DFT results

Crystal  Space group  Case  Functional  Remark  Result
Si2H6 adsorbed on bare wurtzite ZnO(10-10)  -  coverage 0.75 per nm², reacted: split into Si2H4 (on O and Zn) and 2 × H (on Zn), 2 Si-H bonds opened  ωB97M-V//r2SCAN+rVV10  not checked against measurements; other products may be lower  energy change on reactive adsorption of the gas-phase molecule (negative if exothermic) -2.50 eV
amorphous mixed oxide of indium, gallium and zinc in the atomic proportions 2:1:3  -  O atom (neighbours Zn at 1.94 Å (which has 4 O), Zn at 1.97 Å (4 O), In at 2.08 Å (5 O), Zn at 2.47 Å (5 O); 3.86 Å from the defect) at an O vacancy (charge +2; the missing O was bonded to 1 In and 3 Zn; nearest metals Zn at 1.9 Å, Zn at 2.1 Å, In at 2.5 Å, Zn at 2.6 Å and Zn at 3.1 Å)  r2SCAN with half a core hole  such values missed their lab check; a learned potential made the glass  O K-edge absorption onset shift relative to the same atom without the defect -0.40 eV; O K-edge XANES centroid shift (same atom, with defect minus without) -0.09 eV
HfO2  Pca21  La on Hf's site next to a vacancy of O, charge 0, spin 1/2, on the O site with 3 Hf at a mean 2.10 Å, about C1 symmetry, nucleus: O with 4 Hf at 2.04 to 2.25 Å, 5.47 Å from the atom with the most spin  DD-PBE0 on HSE06 geometries  the electron may be partly the host's own  isotropic part of the ¹⁷O hyperfine tensor -8.61 MHz; uniaxial hyperfine constant b of the oxygen-17 nucleus (A∥ = a + 2b) -1.49 MHz; ¹⁷O quadrupolar coupling constant CQ -1.05 MHz; local spin population from Voronoi analysis 0.009 electrons
amorphous indium zinc oxide with an atomic In:Zn ratio of 2:1  -  O atom (neighbours Zn at 1.98 Å (which has 4 O), Zn at 2.00 Å (4 O), Zn at 2.16 Å (4 O), In at 2.20 Å (5 O); 1.61 Å from the defect) at an O vacancy (charge +2; the missing O was bonded to 1 In and 3 Zn; nearest metals Zn at 1.8 Å, Zn at 2.0 Å, In at 2.7 Å, Zn at 2.7 Å and In at 3.3 Å)  HSE06 on r2SCAN geometries  such values missed their lab check; a learned potential made the glass  ¹⁷O quadrupole coupling C_Q (eQV_zz/h) -2.02 MHz; asymmetry parameter η of the electric field gradient tensor 0.42
Al substituting for Sc at the coincidence interface of Al3Sc(111) with O-terminated α-quartz SiO2(0001)  -  substituting for Sc 1.1 Å from the interface plane, one antisite atom per 0.87 nm², matched at 3:4 surface cells, rotated by 30°, SiO2 strained by 1.7% and 1.7%  r2SCAN  not checked against measurements; an idealized interface, with no sites tried inside the SiO2; the partner has distorted; a lower structure may exist  segregation energy E_seg (zero: solute substituting in bulk Al3Sc, negative: bound) -0.68 eV
wurtzite GaN with Ca on 33.3% of the cation sites and Nb on 16.7% of the cation sites  -  stress-free, one quasi-random Ga24Ca16Nb8N48 cell, uniform polarization reversal through the layered hexagonal structure  r2SCAN+rVV10  not checked against measurements  polarisation switching barrier 115.1 meV per formula unit; total energy change on polarization reversal with the dopant configuration frozen -14.1 meV per formula unit; Psp (half the switching charge along c) 107.9 μC/cm²
the intermediate in the aqueous cleavage of the Si-C bond of Si(OH)3-CH2F (a cluster model of a low-k film, as made or after a plasma) by water  -  3 further explicit waters, in pure water, associative path; at this point: adduct  B3LYP-D4/C-PCM  -  silicon–carbon separation along the bond to the leaving group 1.912 Å
H-covered Ge(110) with one adatom bound to each topmost Ge  -  etch step (*Ge)(*GeH)2GeH + Br(g) → (*Ge)(*GeH)2Ge• + HBr(g) (Br• taking H), 1.36 nm² slab model  r2SCAN+rVV10  other bonds change too; the etchant has already bound at the start; the saddle may be that of another motion  Br-H distance at the transition state (a bond that the reaction forms) 2.61 Å; germanium–hydrogen separation in the transition state for the bond that breaks 1.55 Å
Co/Si-terminated CoSi2(110) with adsorbed SiCl3CH3  -  -  rev-vdW-DF2  this method missed its lab check on binding energies  Gibbs free energy change on adsorption (harmonic) at 200 °C and 10 Pa 0.74 eV; Gibbs free energy change on adsorption (harmonic) at 300 °C and 10 Pa 0.98 eV; Gibbs free energy change on adsorption (harmonic) at 400 °C and 10 Pa 1.22 eV
3-atom Ru cluster on CH3-terminated Si(111), with one CH3 per top-layer Si atom  -  unreacted adsorbed state  rev-vdW-DF2  the same calculation in r2SCAN+rVV10 missed its lab check; may include a change of the surface itself; an atom lies within the surface; the lowest form lies wholly beneath the top layer; the two forms lie at unlike depths, so it's no preference of shape; the flat form isn't level  relative energy of the upright or heaped isomer with respect to the flat-lying isomer 9.01 eV
rhombohedral ordered PbZr0.5Ti0.5O3  #160  Br(O), occupying the 9b position, with site-to-neighbor distances to 1 Ti and 1 Zr averaging 2.05 Å  DD-RSH-CAM  this charge state isn't settled  Br–Ti nearest-neighbour bond length for charge +1 2.44 Å; off-centre displacement of the Br atom at charge +1 0.32 Å; Br–Ti nearest-neighbour bond length for charge 0 2.39 Å; off-centre displacement of the Br atom at charge 0 0.33 Å
amorphous SiO2 with 4.1 OH/nm²  -  band of the symmetric C-H stretch of CH3 bonded to C (2 modes per cell) at the reacting site after the step O-H* + SiMe3(NEt2) → O-SiMe2(NEt2)* + CH4, A_cell = 1.5 nm²  PBEsol  not checked against measurements; one small patch, and a learned potential made the glass; the product may have lower forms  IIR per cell (E ⊥ surface) 9.9 km/mol